Calculated properties

Crystal & System & Method & Remark & Decadic logarithm of the forward rate coefficient in s⁻¹ at 200 °C & Decadic logarithm of the forward rate coefficient in s⁻¹ at 300 °C & Decadic logarithm of the forward rate coefficient in s⁻¹ at 400 °C \\
\hline
reaction Ir(MeCp)(chd)* → Ir(cyclo[CH2CHCHCHCHCH])(MeCp)* + H* on Ir(211) precovered with 7.7 NH per nm² & 1.82 nm² cell, chd: 1,3-cyclohexadiene & harmonic transition-state theory on r²SCAN+rVV10//rev-vdW-DF2 & the same calculation in rev-vdW-DF2 missed its lab check on clean surfaces' barriers; an adsorbate's ring lies on the surface, and has nearly left its metal; the barrier may be far too high, as the path may not begin at the reactant's lowest pose; the barrier may be too low, as DFT didn't follow the whole path; DFT didn't follow the whole path; may be too fast, as any rise to the separated fragments isn't counted & -3.6 & -0.6 & 1.6 \\